1. wurtzite cadmium selenide in P6₃mc, No. 186, Pd at the Cd position (Pd_{Cd}): HSE06 hybrid DFT shortest Pd–Se bond length, q = +1 2.50 angstrom, off-center displacement of Pd (charge state +1) 0.03 angstrom, shortest Pd–Se bond length, q = 0 2.52 angstrom, off-center displacement of Pd (charge state 0) 0.12 angstrom, shortest Pd–Se bond length, q = -1 2.50 angstrom, off-center displacement of Pd (charge state -1) 0.31 angstrom